iridium zinc silicide Ir2ZnSi2 (space group P-3m1, no. 164), Ge incorporated on the Si sublattice, 25% Ge by PBE => D(E) averaged from about 0.4 eV below to about 0.4 eV above EF 0.345 states/eV per atom
Co3Pd intermetallic (space group Pmmm, no. 47), (110) facet, 8.3 Å film by PBEsol => average nearest-neighbor distance ⟨dNN⟩ 2.413 Å, slab thickness between the outermost nuclei 6.400 Å, closest atom–atom distance 2.334 Å
Au2Ag intermetallic (space group Immm, no. 71), (010) facet, 10.2 Å film by LDA => D(E) averaged from about 0.2 eV below to about 0.2 eV above EF 0.296 states/eV per atom
orthorhombic TiNiSi, Ga incorporated on the Si sublattice, 25% Ga by r2SCAN => D(E) averaged from about 0.4 eV below to about 0.4 eV above EF 0.588 states/eV per atom